Calculated properties

the homogeneous gas-phase protolytic reaction between W(NH2)2Br3 and NH3 producing W(NH2)3Br2 and HBr was studied in ωB97X-D3(BJ), where its r(W–Br) of the reacting bond in the first reactant equals 2.46 Å, its Mayer's bond order for the reacting tungsten-bromine bond in the first-listed reactant equals 0.98, its q(W) (Hirshfeld, reactant 1) equals 0.51 e, its H–N interatomic distance for the bond undergoing reaction in the second reactant equals 1.01 Å and its Mayer bond order of the reacting H-N bond in the second reactant equals 1.00.